Computed values

With hybrid DFT (HSE06), we obtain for Au replacing In in CuAu-ordered copper indium sulfide (1 in 8) (remark: doubtful: it includes the strain energy of another functional's geometry) a substitution energy E_sub of 3.28 eV.

With BEEF-vdW, we obtain for Sb substituting for P in BaIrP (space group P213) (1 in 16) (remark: doubtful: it includes the strain energy of another functional's geometry) a substitution energy E_sub of 0.98 eV.

Calculations on the (110) facet of aluminum monoxycarbide (Al2CO) (space group I-42d) (6.2 Å film) with LAK yield an electron affinity of 3.64 eV.

With HISS, we obtain for the (010) facet of LiSe4TiV (space group Cm) (3.5 Å film) a largest local spin magnetic moment μ_spin of 1.662 μ_B.

Calculations on wurtzite-stannite Ag2HgS4Sn with evGW0@r2SCAN yield a theoretical largest gap near EF of 0.590 eV and a theoretical highest occupied to lowest unoccupied eigenvalue gap of 0.590 eV. In the lab, it shows a band gap of 1.32 eV (wurtzite-stannite).

With DFT (r2SCAN), we obtain for the (10-11) facet of O3ScV (space group R-3) (8.5 Å film) an average nearest-neighbor distance of 1.927 angstrom, a film thickness measured between the outermost atomic centers of 8.101 angstrom and a closest atom–atom distance of 1.748 angstrom.

Calculations on Te substituting for I (site 3 of 3) in Ba4PI5 (space group P-1) (1 in 15) with DFT (PBEsol) yield a substitution energy E_sub of 2.08 eV.

Calculations on the (100) facet of Ba4BiOSb (space group I4mm) (5.2 Å film) with r2SCAN+D4 yield a surface energy per unit area of 0.49 J m-2.

With PET-OMAD-S (machine-learned potential), we obtain for an isolated sheet of MoSe4Ta (space group Pmma) (1 layer) (remark: doubtful: it includes the strain energy of another functional's geometry) an E_f of -0.77 eV per atom.

Calculations on a (110) slab of Ca4MgSr (about 8 Å thick (on the ordered crystal's own axes), with La for the outermost Ca) with rMS-RPBEl yield a mean density of states in a window of roughly ±0.2 eV centred on EF of 1.374 states/eV per atom.

Calculations on NiSi2Y6 (space group P-62m) with LAK (remark: doubtful: it includes the strain energy of another functional's geometry) yield an E_f of -0.39 eV per atom.

With r2SCAN+SOC, we obtain for K substituting for Ba in Ba2SrGa (space group P4/mmm) (1 in 16) (remark: doubtful: it includes the strain energy of another functional's geometry) a substitution energy E_sub of 0.82 eV.